Calculated properties

Compound & Space group & Case & Functional & Real part of the refractive index at 470 nm (provided the direct gap exceeds the photon energy) & Birefringence at 470 nm (if below the direct band gap) \\
\hline
Rb$_{4}$Re$_{2}$O$_{9}$ & P1, no. 1 & gap: G0W0, wavelength: 470, thickness: 500 & r2SCAN with independent particles and G0W0's gap, at 470 nm & 1.76 & 0.091 \\